Computed values

Pb2MoO5 in C2/m, (11-1) surface, ending in Pb over O, from the bulk band edges
functional: hybrid DFT (HSE06)
electron affinity: 2.17 eV

ordered SnTe<sub>0.2</sub>Se<sub>0.8</sub> (110) surface in I4, no. 79, half a plane of SnTe termination above SnSe, from the bulk band edges
functional: hybrid DFT (HSE06)
electron affinity: 3.87 eV

Li<sub>8</sub>PbO<sub>6</sub> (octalithium plumbate) in R-3, no. 148, (2-1-16) surface plane, O termination above Li<sub>3</sub>O<sub>2</sub>, from the bulk band edges
functional: DFT (r2SCAN)
electron affinity: 2.35 eV

RbPSe<sub>6</sub> (110) surface in Pca2<sub>1</sub>, no. 29, RbSe termination above 2 Se, from the bulk band edges
functional: hybrid DFT (HSE06)
electron affinity: 3.01 eV

CuIn2PSe2 in I-4m2, (100) surface, ending in CuIn2PSe2 over CuIn2PSe2, from the bulk band edges
functional: hybrid DFT (HSE06)
electron affinity: 4.51 eV

ordered GeTe<sub>0.5</sub>Se<sub>0.5</sub> (0001) surface in R-3m, no. 166, half a plane of Ge termination above Se, from the bulk band edges
functional: hybrid DFT (HSE06)
electron affinity: 3.80 eV

chalcopyrite copper iron sulfide (101) surface, Cu termination above S and Cu, from the bulk band edges
functional: hybrid DFT (HSE06)
electron affinity: 4.78 eV

Ir<sub>6</sub>Ba<sub>7</sub>O<sub>19</sub> (201) surface in C2/m, no. 12, BaO termination above Ir, from the bulk band edges
functional: DFT (r2SCAN)
electron affinity: 3.45 eV

InCuSiTe<sub>4</sub> (110) surface in I-4, no. 82, CuInTe<sub>2</sub> termination above Te, from the bulk band edges
functional: r2SCAN+rVV10
electron affinity: 4.27 eV

Mg(NO<sub>3</sub>)<sub>2</sub>·2H<sub>2</sub>O (001) surface in P2<sub>1</sub>/c, no. 14, O termination above half a plane of O and N, from the bulk band edges
functional: hybrid DFT (HSE06)
electron affinity: 3.79 eV

ordered In<sub>0.125</sub>Ga<sub>0.875</sub>Sb (110) surface in F-43m, no. 216, Ga<sub>4</sub>Sb<sub>4</sub> termination above InGa<sub>3</sub>Sb<sub>4</sub>, from the bulk band edges
functional: r2SCAN+rVV10
electron affinity: 4.39 eV

NiBa<sub>2</sub>F<sub>6</sub> (001) surface in I4/mmm, no. 139, half a plane of Ba termination above 2 F, from the bulk band edges
functional: r2SCAN+U
electron affinity: -1.15 eV

AlVO4 in P-1, (010) surface, ending in O over AlVO (out of Al2VO2), O and O, from the bulk band edges
functional: hybrid DFT (HSE06)
electron affinity: 3.93 eV

SnP<sub>4</sub>O<sub>12</sub> (001) surface in Pbcn, no. 60, O (out of 3 O) termination above O, O, half a plane of P, P, O, 2 O (out of 3 O) and Sn, from the bulk band edges
functional: DFT (r2SCAN)
electron affinity: 6.92 eV

Al<sub>4</sub>BaS<sub>7</sub> (010) surface in Pmn2<sub>1</sub>, no. 31, BaS<sub>3</sub> termination above 2 Al, from the bulk band edges
functional: hybrid DFT (HSE06)
electron affinity: 2.68 eV

GaO in P41212, (100) surface, ending in GaO over Ga, from the bulk band edges
functional: hybrid DFT (HSE06)
electron affinity: 2.46 eV

InLaF<sub>6</sub> (210) surface in Fm-3m, no. 225, F termination above F, F, LaInF<sub>2</sub> and F, from the bulk band edges
functional: DFT (r2SCAN)
electron affinity: 3.86 eV

Sn<sub>2</sub>ZnO<sub>5</sub> (110) surface in Cmcm, no. 63, 2 O termination above O, from the bulk band edges
functional: hybrid DFT (HSE06)
electron affinity: 4.71 eV

ordered In<sub>0.2</sub>Al<sub>0.8</sub>Sb (010) surface in Imm2, no. 44, AlSb termination above InSb, from the bulk band edges
functional: hybrid DFT (HSE06)
electron affinity: 3.43 eV

Be2Ge2AsP3 in C2, (11-1) surface, ending in As over BeGe, from the bulk band edges
functional: hybrid DFT (HSE06)
electron affinity: 4.08 eV

BaZn<sub>2</sub>B<sub>2</sub>O<sub>6</sub> (001) surface in P2<sub>1</sub>2<sub>1</sub>2<sub>1</sub>, no. 19, half a plane of O termination above Ba, B, O, Zn, 3 O, Zn, BO, BO, Zn, 3 O, Zn, O, B, Ba, 2 O and Ba, from the bulk band edges
functional: DFT (r2SCAN)
electron affinity: 1.68 eV

Sn<sub>2</sub>Zn<sub>2</sub>As<sub>3</sub>P (100) surface in C2, no. 5, half a plane of As termination above ZnSn, from the bulk band edges
functional: hybrid DFT (HSE06)
electron affinity: 4.30 eV

Ca10(PO4)6Se in P-3, (01-11) surface, ending in half a plane of O over half a plane of Ca, half a plane of O and O, from the bulk band edges
functional: DFT (r2SCAN)
electron affinity: 0.75 eV

Ba3Sn2O7 in I4/mmm, (001) surface, ending in O over Ba, from the bulk band edges
functional: DFT (r2SCAN)
electron affinity: 1.42 eV